First-principles data

We ran r2SCAN on monoclinic ordered Ag2Si0.5Ge0.5Se3 [Cm, no. 8] and found that its cell parameter a is 7.405 Å, its cell length b is 12.20 Å, its lattice parameter c is 7.406 Å, its mass density is 5.518 g/cc, its mean nearest-neighbour (NN) spacing is 2.415 Å and its ∠(a, c) of the conventional cell is 115.2 °.